First-principles data

Calculations on CuVO₂ [C2/m] with r2SCAN+U yield a mass density of 5.38 g/cm3 and an energy above the convex hull of competing phases of 49 meV atom⁻¹.

With r2SCANh, we obtain for Bi₂Ti₂O₇ [P3₁] an ε(0) of 98.9. In experiments on Bi2Ti2O7 (Fd-3m), the static permittivity is 104.

Calculations on ZnCr₂N₃ [Immm] with r2SCAN meta-GGA yield a volume per atom of 9.1 Å^3/atom.

With HSE06 hybrid DFT, we obtain for SrCd(CN₂)₂ [R3̄m] a formation energy per atom of -0.35 eV per atom.